HPbOI, P at the O position (P_{O}) in a sheet, dopant: P, 25% | r2SCAN (remark: doubtful) | net spin magnetic moment per cell: 0.167 μB | maximum local spin moment: 0.034 μB
Cd₃Mg₂S₄Te in R3m, no. 160, neutral vacant Mg site (Va_{Mg}) (next to 1 S and 3 Te), 40 atoms per supercell | PBEsol (remark: doubtful) | net spin magnetic moment per cell: 0.222 μB | maximum local spin moment: 0.044 μB
Mg4SSe3 in Pmn21, As substituting for S, 1 in 8 | PBEsol | net spin magnetic moment per cell: 1 μB | maximum local spin moment: 0.382 μB
Hg₃Cd₅Se₂Te₆ in Pmm2, no. 25, Sb at the Te position (Sb_{Te}) (site 2 of 4), 1 in every 12 substituted | HSE06 (remark: doubtful) | net spin magnetic moment per cell: 0.000 μB | maximum local spin moment: 0.000 μB
PtCa₆O₈ in Fm-3m, no. 225, F at the O position (F_{O}) (6-fold site), 1 in every 32 substituted | PBEsol (remark: doubtful) | net spin magnetic moment per cell: 0.232 μB | maximum local spin moment: 0.028 μB
Cr₃InMg₂S₈ in R-3m, no. 166, Ni at the Cr position (Ni_{Cr}), 1 in every 6 substituted | r2SCAN+rVV10 (remark: not the ground state) | net spin magnetic moment per cell: 16 μB | maximum local spin moment: 2.913 μB
Ti3Si5C8 in P3m1, P substituting for Si (site 1 of 5), 20% P | AM05 (remark: doubtful) | net spin magnetic moment per cell: 0.161 μB | maximum local spin moment: 0.062 μB
PbPoMnO6 in P312, neutral O interstitial, 27-atom cell | PBEsol+U | net spin magnetic moment per cell: 11 μB | maximum local spin moment: 2.955 μB
Nb2FePtSn2 in I-42d, neutral Nb vacancy, 24-atom cell | PBEsol (remark: doubtful: the moment doesn't fit the electron count, so bands are partly filled on this k-mesh) | net spin magnetic moment per cell: 1.323 μB | maximum local spin moment: 0.902 μB
rhombohedral NbKO₃, Sc at the Nb position (Sc_{Nb}), 1 in every 7 substituted | r2SCAN-L (remark: doubtful) | net spin magnetic moment per cell: 2 μB
IrLi₂Na₂O₄ in C2/m, no. 12, neutral vacant O site (Va_{O}) (3-fold site), 27 atoms per supercell | LDA | net spin magnetic moment per cell: 2.995 μB | maximum local spin moment: 0.607 μB
Cd₃Mg₃S₄Te₂ in P3m1, no. 156, I at the Te position (I_{Te}) (next to 1 Cd and 3 Mg), 1 in every 8 substituted | TPSS (remark: doubtful: the moment doesn't fit the electron count, so bands are partly filled on this k-mesh) | net spin magnetic moment per cell: 0.556 μB | maximum local spin moment: 0.021 μB
Ruddlesden-Popper Ba2SnO4 in I4/mmm, C substituting for O (next to 1 Sn), 5% C | r2SCAN | net spin magnetic moment per cell: 2 μB | maximum local spin moment: 1.216 μB
Mg2MnGaN4 in Pmn21, neutral N vacancy (site 3 of 3), 32-atom cell | r2SCAN | net spin magnetic moment per cell: 9 μB | maximum local spin moment: 2.334 μB
B-Ta2O5 in C2/c, Ga substituting for Ta, 12.5% Ga | PBEsol+SOC | net spin magnetic moment per cell: 2 μB | maximum local spin moment: 0.636 μB | largest absolute orbital contribution to an atom's magnetic moment: 0.011 μB
GaScY₂N₄ in C2/m, no. 12, neutral vacant Y site (Va_{Y}), 32 atoms per supercell | r2SCAN+D3(BJ) (remark: doubtful: the moment doesn't fit the electron count, so bands are partly filled on this k-mesh) | net spin magnetic moment per cell: 2.851 μB | maximum local spin moment: 0.644 μB